## monoclinic (P21/c) Hf0.5Zr0.5O2 with Se on 3.12% of the anion sites, stress-free, one quasi-random Hf16Zr16O62Se2 cell
r2SCAN+rVV10 results
angle between the a and c axes of the monoclinic cell (β): 98.9 °
V/N_cation: 35.07 Å³

## the gas-phase reaction Zr(NMe2)3(NiPr2) → Zr(NHiPr)(NMe2)3 + propene
transition-state theory on ωB97M(2)//PBE0-D3(BJ) results
remark: not checked against measurements
log10 k_uni (s⁻¹) in the high-pressure limit at 200 °C: -18.1
log10 k_uni (s⁻¹) in the high-pressure limit at 300 °C: -12.7
log10 k_uni (s⁻¹) in the high-pressure limit at 400 °C: -8.8

## Σ19 (116)[1-10] symmetric tilt bicrystal of bcc Mo with N at the grain boundary, interstitial segregant, 1.63 atoms/nm² of boundary
DFT-r2SCAN results
closest N-Mo approach: 2.08 Å
q_Bader(N solute): -1.50 e
expansion normal to the boundary relative to the clean boundary: 0.01 Å

## the reaction cyclo[C(CH2CH3)CH2CH2CH2CH2]* → cyclo[C(CH2CH3)CH2CH2CH2CH]* + H* on Al/Ni-terminated NiAl(110)
optB88-vdW//rev-vdW-DF2 results
remark: the same calculation in rev-vdW-DF2 missed its lab check
forward barrier Ea,fwd, referenced to the adsorbed reactant: 0.36 eV

## the aqueous cleavage of the Hf-O bond of Hf(OH)3-OHf(OH)3 (a cluster model of HfO2) by OH⁻, 2 further explicit waters, etchant at 1 mol/L, hydrolysis
r2SCAN-D4/SMD//B3LYP-D4 results
remark: this method missed its lab check; the change with temperature is unreliable; the metal has fewer neighbors than in many solids, so may react far more easily than its film; the metal may hold too few waters; ωB97M-V's barriers on metals are below measured ones; forms with a further bridge, which can be much lower, were left out
decadic logarithm of the Eyring–Polanyi rate per bond in s⁻¹ at 80 °C with etchant at 1 mol dm⁻³: 5.2

## reaction cyclo[CH(SiI)CHCHCHCH]* → (Cp)* + SiI* on Sc/Si-terminated ScSi(010) (axes c < a < b)
harmonic transition-state theory on RPBE//rev-vdW-DF2 results
remark: the path may rise further; a lower path, on which other bonds change too, may exist; the barrier may be far too high, as the path may not begin at the reactant's lowest pose; only an estimate, as no saddle converged
log10(kf/s⁻¹) at 200 °C: -2.5
log10(kf/s⁻¹) at 300 °C: 0.0
log10(kf/s⁻¹) at 400 °C: 1.7

## the gas-phase reaction SiMe2Cl2 + H2O → SiMeCl2(OH) + CH4
CCSD(T)//PBE0-D3(BJ) results
heat of reaction at 298 K (ΔH, negative if exothermic): -102.4 kJ mol⁻¹

## CuAu-I ordered InGaAs2 (P-4m2), As on In's site, net spin 0 μB at charge +2 and 1 μB at charge +1
DFT-HSE06 results
(2+/1+) level relative to the valence band maximum: 0.39 eV
(2+/1+) level's depth below the conduction band minimum: 0.24 eV

## MgO (Fm-3m), Al on Mg's site
DD-RSH-CAM + a hydrogenic model with r2SCAN's band mass results
remark: the host's gap may be too wide; this method missed its lab check
(1+/0) level relative to the valence band maximum: 8.47 eV
(1+/0) level's depth below the conduction band minimum: 0.05 eV

## a single Pt adatom on bare θ-TaN(0001), ending in Ta
r2SCAN+rVV10 results
remark: this method missed its lab check on barriers; the program warned about an electronic state; the slab's magnetism may be an artefact
activation energy for adatom hopping along the easiest direction: 0.545 eV

## O(ads) layer on Ni/Si-terminated NiSi(010) (unit cell with b < a < c), slab area 1.16 × 10⁻¹⁴ cm² per cell
rev-vdW-DF2 results
remark: not checked against measurements; the surface itself rearranges; at best metastable in rev-vdW-DF2; may be far too high, as forms that rebuild the surface were set aside
average formation energy per adsorbate at a coverage of 17.3 nm⁻², relative to gas-phase O2: -3.16 eV

## hexagonal ruthenium metal (P63/mmc), unsupported 1.71-nm-thick nanosheet with (0001) faces, made, 8 atomic layers thick, top surface covered by an ordered hydrogen overlayer at 7.9 atoms nm⁻²
PBEsol on rescaled r2SCAN geometries results
N(EF) per atom of the conductor: 0.897 states/(eV atom)

## 4H-SiC (P63mc), B on C's site next to N on C's site, 4H polytype, charge +1, spin 1/2, on the hexagonal site of C and the quasi-cubic site of C, about C1 symmetry, nucleus: Si with 3 C at 1.87 to 1.90 Å and 1 B at 2.00 Å, 2.0 Å from the atom with the most spin
r2SCAN on HSE06 geometries results
spin-up minus spin-down electron count in the atom's Voronoi cell: 0.082 electrons

## gas-phase FeOBr fragmenting into FeO and atomic bromine
PBE0-D3(BJ)//ωB97X-D3(BJ) results
remark: not checked against measurements; the double hybrid and the other functionals disagree
bond dissociation energy (BDE) at 0 K: 3.44 eV

## silicon, copper at a substitutional site (Cu_Si), lowest formation energy configuration for each q
DD-r2SCAN results
remark: the spin is unsure
relaxation volume in charge state +1 with the Fermi level at the valence band maximum: -3.3 Å³
relaxation volume for q = +1, EF at the CBM: -6.0 Å³
minimum dE_f/dε over defect orientations for biaxial tensile strain in the (001) plane, q = +1, EF at the VBM: -58 meV/%
maximum dE_f/dε over defect orientations for biaxial tensile strain in the (001) plane, q = +1, EF at the VBM: 194 meV/%
strain sensitivity of the defect formation energy under [110] uniaxial tensile stress, signed minimum over orientations (q = +1, Fermi level at VBM): -27 meV/%
max ∂E_form/∂ε for [110] uniaxial stress, tension positive, maximum taken over orientations, charge state q = +1, εF = VBM: 91 meV/%

## cell of 16 MgO formula units in the NaCl structure with 1 Be substituting for Mg, (001) film at -1% biaxial strain, space group Cm, pseudocubic axes a ≤ b, single domain at 0 K and fixed strain
r2SCAN+rVV10 with PBEsol's Born charges and ε∞ results
remark: this method missed its lab check; r2SCAN+rVV10 misses the rise in permittivity seen in real (Be,Mg)O films
lowest principal static dielectric constant: 8.96
intermediate principal value of the static permittivity tensor: 9.45
largest principal static dielectric constant: 10.8